interstitial H in amorphous InGaZnO4 of low density (5.53 g/cm³), Fermi level at the conduction band minimum, against ½H2
functional: HSE06 (relaxed in HSE06)
remark: a learned potential made the glass; not checked against measurements
SD of E_form over sites (charge state +1): 0.25 eV
std. dev. of ΔE_f among defect sites (charge state -1, only hydride sites kept at -1): 0.31 eV